Q: What does HSE06-D3(BJ)//r²SCAN+rVV10 give for an inhibitor layer of hexanethiol (bound by HexSH → C6H13S* + H*, opening a bond of the surface) on amorphous Si<sub>3</sub>N<sub>4</sub> with surface densities of 4.3 NH<sub>2</sub> and 4.3 NH per nm² (surface cell area 1.16 nm²) (remark: r2SCAN+rVV10 missed its lab check on layers' densities and losses; one patch of a glass that a learned potential made; sensitive to the site; the slab has a lower form; this layer may not form)?
A: The saturation coverage (until sites run out or further molecules gain over 1.0 eV less than the first) is 2.6 molecules per nm².